## the reaction CHCCHCCH* → CHCCH* + CHC* on Si-terminated PtSi(011) (axes b < a < c)
harmonic transition-state theory on r2SCAN+rVV10//rev-vdW-DF2 results
remark: the same calculation in rev-vdW-DF2 missed its lab check on barriers; a much lower path may exist
lg(k_fwd/s⁻¹) at 200 °C: -10.5
lg(k_fwd/s⁻¹) at 300 °C: -6.3
lg(k_fwd/s⁻¹) at 400 °C: -3.3
log10 of the reverse rate coefficient in s⁻¹ per surface site at 300 °C, for unit coverages of the reacting species: -4.2

## aqueous-phase germanium–oxygen bond cleavage by H3PO4 in germanium modeled as the Ge(GeH3)3–OH cluster, 3 added explicit waters, c(etchant) = 1 mol/L, along the associative path
PBE0-D3(BJ)/SMD//B3LYP-D4 results
remark: this method missed its lab check; rough, as its top isn't a saddle
ΔG‡(25 °C, largest rise from reactants or any earlier minimum): 52.1 kJ/mol
log10(k_Eyring/s⁻¹) per bond at 25 °C with 1 mol/L etchant: 3.7

## antipolar Pbca phase of ZrO2, relaxed lattice, no epitaxial constraint
DFT (r2SCAN) results
remark: not checked against measurements
E − E_Pca2_1: -10.0 meV per formula unit

## β-Si3N4(0001) with 6.0 × 10¹⁴ NH2/cm² and 6.0 × 10¹⁴ NH/cm², etch step (*N)2(*NH)Si(SH) + HF(g) → (*N)2SiF(SH) + *NH2 (HF breaking the Si-N back bond (to *NH)), computational cell spanning 1.50 nm² in the surface plane
r2SCAN+rVV10 results
r(Si–F) (newly formed bond, product): 1.67 Å
r(N–H) (newly formed bond, product): 1.00 Å

## alpha-Al2O3 (R-3c), Pd on Al's site
DD-RSH-CAM results
minimum Pd–O interatomic distance in charge state +1: 1.95 Å
Pd dopant offset from the lattice site at q = +1: 0.09 Å
minimum Pd–O interatomic distance in charge state 0: 1.96 Å
Pd dopant offset from the lattice site at q = 0: 0.03 Å
minimum Pd–O interatomic distance in charge state -1: 2.07 Å
Pd dopant offset from the lattice site at q = -1: 0.06 Å

## aqueous cleavage of the In-O bond of In(OH)2(H2O)-OZn(OH)(H2O)2 (a cluster model of an oxide of In, Ga, Zn or Sn, such as IGZO or ITO) by HF with H3O⁺, microsolvated by 3 additional H2O, c(preassociated etchant) = 1 mol/L, entering ligand first adds to the metal center
r2SCAN-D4/SMD//B3LYP-D4 results
remark: this method missed its lab check; the change with temperature is unreliable; the metal has fewer neighbors than in many solids, so may react far more easily than its film; the metal may hold too few waters; ωB97M-V's barriers on metals are below measured ones; forms with a further bridge, which can be much lower, were left out
log10 of the per-bond transition state theory rate in s⁻¹ at 80 °C with 1 M preformed etchant complex: 6.9

## SiCl2 adsorbed on Si-terminated Mo5Si3(110)
RPBE//rev-vdW-DF2 results
remark: the same calculation in rev-vdW-DF2 missed its lab check on binding energies
Gibbs adsorption energy within the harmonic approximation at 200 °C and 10 Pa: -0.52 eV
Gibbs adsorption energy within the harmonic approximation at 300 °C and 10 Pa: -0.26 eV
Gibbs adsorption energy within the harmonic approximation at 400 °C and 10 Pa: -0.01 eV

## a-In–Ga–Zn–O with cation ratio In:Ga:Zn = 2:1:3, Zn atom (bonded to 4 O; 3.50 Å from the defect) (the higher in coupling of 2 such) at interstitial H (charge -1; as H on metal; nearest metals In at 1.8 Å, In at 2.5 Å, In at 2.9 Å, In at 3.2 Å and Zn at 3.3 Å)
LAK on r2SCAN geometries results
remark: such values missed their lab check; a learned potential made the glass; usually not the lowest form at this charge
⁶⁷Zn NQCC (C_Q): 34.6 MHz

## a Si dangling bond (backed by two Si and one O) near the interface of HfO2 on Si(001), 0.6 Å into the Si from interface 2, the lower (001) face of Si against HfO2, total charge 0, reaction: Si• + NH3 → Si-NH2 + H
r2SCAN+rVV10 results
remark: one path at one site in one model; the bonds that change differ from those named; the released atom ends up bonded, not free; not checked against measurements
relative energy of the transition state (zero: separated neutral dangling bond and NH3 gas molecule): -0.07 eV
final-state energy relative to the isolated neutral dangling bond and gas-phase NH3: -0.61 eV

## tetragonal (P42/nmc) HfO2 with Ce on 6.25% of the cation sites, with the dopants filling adjacent cation planes in turn, normal to the polar phase's b axis, stress-free, Hf30Ce2O64 cell
DFT (r2SCAN) results
min(a_pc, b_pc, c_pc): 5.082 Å
second-longest pseudocubic lattice parameter: 5.083 Å
pseudocubic long-axis length: 5.221 Å

## gas-phase abstraction Al(CH3CH(CH3)O)(CH3)2 + CH3 → Al(CH3CH(CH2)O)(CH3)2 + CH4
r2SCAN-D4//ωB97X-D3(BJ) results
remark: the same calculation in ωB97M-V missed its lab check on activation energies
ΔH‡ (298 K, doublet path, vs. separated reactants): 36.4 kJ/mol

## gas-phase reaction CoCl → Co + Cl
r2SCAN-D4//PBE0-D3(BJ) results
DH_298 (bond dissociation enthalpy): 381.0 kJ/mol

## In adatom on a free-standing 1H-MoS2 monolayer with two neighbouring V_S2 column vacancies, top and bottom S missing in each, adsorption minimum, periodically repeated 77-atom sheet
HSE06+rVV10 on r2SCAN+rVV10 geometries results
top filled electronic level, measured from the vacuum level on the side where the atom sits: -5.86 eV
absolute LUMO level on the vacuum scale, atom side: -4.68 eV

## the transition state in the aqueous oxidation of the Si-H bond of Si(GeH3)(SiH3)2-H (a cluster model of SiGe) by peracetic acid, 3 further explicit waters, etchant at 1 mol/L, one-step oxidation; at this point: Si-O forms, H-O forms, Si-H breaks, O-O breaks and 2 H transfers
B3LYP-D4/C-PCM results
r(Si–H_leaving): 1.597 Å
absolute value of the imaginary frequency: 781 1/cm
silicon–oxygen separation along the forming bond: 2.907 Å
entering group–reaction centre–leaving group angle: 9 deg

## H elimination from cyclo[CH2CH2CHCHCH]* to give CpH* and H* over Si-terminated CoSi2(111)
rev-vdW-DF2 results
length of the breaking C-H bond in the transition state: 1.75 Å
transition-state imaginary-mode wavenumber with immobile slab atoms, sign dropped: 450 1/cm
transition-state net Bader charge of the adsorbate: -0.30 e
zero-point energy contribution to the forward activation barrier: -0.19 eV

## Si-doped monoclinic (P21/c) ZrO2 with 6.25% of the cation sites substituted, the dopants filling adjacent cation planes in turn, normal to the polar phase's c axis, fully relaxed Zr30Si2O64 supercell
DFT-PBEsol results
remark: not checked against measurements; the monoclinic phase is strongly distorted
E − E_Pca2_1: -54.6 meV per formula unit

## the aqueous equilibrium [Si(C2H4NO2)(OH)4]⁻ + C2H5NO2 ⇌ [Si(C2H4NO2)2(OH)3]⁻ + H2O, ligand, in any protonation state: glycinate
r2SCAN-D4/SMD//B3LYP-D4 with no outer waters results
remark: not checked against measurements, and ωB97M-V/SMD's mean absolute error on binding constants is 8.1 log units
log K at 25 °C: -4.2

## bare W(110), tricarbonyl(trimethylenemethane)ruthenium adsorbed on a full inhibitor layer of acetylacetone (enol) (bound by Hacac → C5H7O2* + ½ H2; 2.7 per nm²), less one molecule per cell,, 1.48 nm² cell
transition-state theory on r2SCAN+rVV10 results
remark: not checked against measurements; with estimated vibrations
activation energy for molecular desorption from the Arrhenius equation at 250 °C: 5.04 eV
log10 of the attempt frequency for molecular desorption in s⁻¹ at 250 °C: 20.3
common logarithm of k_des in s⁻¹ for the molecularly adsorbed species leaving intact at 150 °C: -39.8
common logarithm of k_des in s⁻¹ for the molecularly adsorbed species leaving intact at 250 °C: -28.3
common logarithm of k_des in s⁻¹ for the molecularly adsorbed species leaving intact at 350 °C: -20.5

## Al at the Σ7(321)[-111] symmetric tilt GB in bcc Mo, substitutional at Mo site, 2.69 solute atoms/nm²
r2SCAN + Landauer transport results
remark: this method missed its lab check on pure metals' clean boundaries; may not be converged
increase in resistance-area product over the clean boundary: 0.308 fΩ m²
ASR (area-specific resistance): 1.07 fΩ m²
R̄: 56.1 %
Landauer G/A: 0.5222 ×10¹⁵ S/m²

## TiN(100) (clean surface), full inhibitor layer of ethanethiol (bound by EtSH → C2H5S* + ½ H2), grafting density 5.0 molecules/nm², 1.78 nm² simulation cell
optB88-vdW//r2SCAN+rVV10 results
remark: r2SCAN+rVV10 missed its lab check on layers' densities and losses
mean ΔE_rxn per molecule: -1.32 eV
ΔE for re-adding the most weakly bound molecule to the layer: -1.18 eV

## gas-phase reaction [Sn(OiPr)2]2 → 2 Sn(OiPr)2
a collision-limit estimate on ωB97M(2)//PBE0-D3(BJ) results
remark: not checked against measurements
log10 of the upper limit to the high-pressure-limit rate constant (s⁻¹) at 200 °C: 2.9
log10 of the upper limit to the high-pressure-limit rate constant (s⁻¹) at 300 °C: 6.1
log10 of the upper limit to the high-pressure-limit rate constant (s⁻¹) at 400 °C: 8.4

## zinc-blende SiGe (F-43m), Ag on Si's site, an ordered alloy, in its lowest form at each charge
DFT (r2SCAN) results
remark: the spin is unsure; not checked against measurements
(0/-1) charge transition level above the VBM: 0.36 eV
pressure dependence of the (0/-1) level above E_V, d(E_T − E_V)/dP: -2 meV/GPa
rate of change with pressure of E_C − E_T for the (0/-1) level: -16 meV/GPa

## gas-phase dissociative ionization e⁻ + TiCpH2 → TiCpH + H⁺ + 2 e⁻
CCSD(T)//ωB97X-D3(BJ) results
remark: not checked against measurements
thermodynamic threshold energy at 0 K: 16.13 eV

## C (Fd-3m), Au on C's site
r2SCAN with HSE06 band edges results
remark: spin-orbit coupling matters here, and is left out; less sure for a partly filled d or f shell; an unsure finite-size correction; the host's gap may be too narrow
(+2/+1) charge transition level above the VBM: 0.80 eV
(+2/+1) charge transition level below the CBM: 4.50 eV